With PET-MAD (a learned potential), we obtain for oxygen on the Ru(0001)-supported Pt monolayer following 300 L O2 exposure at 600 K an incremental adsorption energy per atom for the last O atoms of -0.983 eV and an integral adsorption energy per O atom of -1.42 eV.
Calculations on oxygen on the (111) face of rhodium after a 30-langmuir dose of O2 at 600 K with r2SCAN (VASP, hop ceiling: 10) yield an incremental adsorption energy per atom for the last O atoms of -1.55 eV and an integral adsorption energy per O atom of -1.91 eV.
With r2SCAN (VASP), we obtain for oxygen on the (0001) face of ruthenium after a 3-langmuir dose of O2 at 350 K an incremental adsorption energy per atom for the last O atoms of -3.03 eV and an integral adsorption energy per O atom of -3.01 eV.
With BEEF-vdW (VASP), we obtain for oxygen on the (110) face of tungsten after a 3-langmuir dose of O2 at 300 K an incremental adsorption energy per atom for the last O atoms of -3.60 eV and an integral adsorption energy per O atom of -3.88 eV.
Calculations on oxygen on the (111) face of platinum after a 10-langmuir dose of O2 at 450 K with PET-MAD (a learned potential) yield an incremental adsorption energy per atom for the last O atoms of -0.794 eV and an integral adsorption energy per O atom of -1.65 eV.
Calculations on oxygen on the Ir(111)-supported Pt monolayer following 30 L O2 exposure at 200 K with the mean of r2SCAN and BEEF-vdW yield an incremental adsorption energy per atom for the last O atoms of -0.636 eV and an integral adsorption energy per O atom of -0.567 eV.